LAK on r2SCAN geometries predicts that Si3Ge (P-4m2) with B on 3.12% of the Ge sites (3.8×10²⁰ cm⁻³) (ordered alloy, periodic array of neutral dopants, at the undoped r2SCAN lattice, no spin-orbit coupling) (remark: not checked against measurements) has an EV − EF of 0.180 eV and a conduction band minimum relative to the Fermi level of 1.111 eV.

r2SCAN gives a Ga atom (bonded to 4 O; 3.57 Å from the defect) at an O vacancy holding one H (charge -1; as H on metal; the missing O was bonded to 2 In, 1 Ga and 1 Zn; nearest metals Ga at 1.7 Å, Zn at 2.6 Å, In at 2.6 Å, In at 3.0 Å and Zn at 3.4 Å) in amorphous InGaZnO4 of low density (4.75 g/cm³) (remark: such values missed their lab check; a learned potential made the glass; it may ionize in a larger cell; metals trap two of the electrons, and in HSE06 such forms are almost never as stable as charge +1; includes a lasting rearrangement of the glass) a C_Q (e²qQ/h) of ⁷¹Ga of 19.1 MHz and an asymmetry parameter η of the electric field gradient tensor of 0.40.

rev-vdW-DF2 predicts that the reaction CH3CNCH* + O* → CH2CNCH* + OH* on Ir(111) (remark: not checked against measurements) has a reaction energy with each species adsorbed separately of 0.20 eV.

r2SCAN + Landauer transport predicts that N at the Σ3 (112)[1-10] symmetric tilt grain boundary in fcc Cu (interstitial, 3.19 solute atoms per nm²) (remark: this method missed its lab check on pure metals' clean boundaries; may not be converged) has a segregation-induced change in GB specific resistance of 0.518 fΩ m², a RA product of 0.623 fΩ m², a mean electron reflection probability of 41.3 % and a Landauer G/A of 0.6622 ×10¹⁵ S/m².